crystal & space group & functional & e-ph coupling parameter for 0.05 excess electrons per atom using the r²SCAN functional & logarithmic average phonon frequency ω$_{log}$ at a doping of 0.05 electrons per atom in r2SCAN [meV] & superconducting T$_c$ from an anisotropic r2SCAN calculation with 0.05 extra electrons/atom [K] & r2SCAN superconducting transition temperature at a doping of 0.05 electrons per atom [K] \\
\hline
Sc$_2$O$_2$S & P6$_3$/mmc & r2SCAN & 1.06 & 30.8 & 25.2 & 27.6 \\
ordered SnTe$_{0.25}$S$_{0.75}$ & Pm & r2SCAN & 0.65 & 8.8 & 2.8 & 2.7 \\